First-principles data

Within r2SCAN+rVV10, monoclinic C12H10Cl3P (space group C2/c, #15) is found to have an E_f of -0.11 eV per atom.
Within r2SCAN+rVV10, tetragonal ordered InTe0.5Se0.5 (space group I41/amd, #141) is found to have an E_f of -0.46 eV per atom.
CrCmO3 (space group Pnma) was studied in r2SCAN+U, where its E_f equals -3.07 eV per atom.
Within r²SCAN, monoclinic K2PbSc2O6 (space group C2/m, #12) is found to have an E_f of -2.48 eV per atom.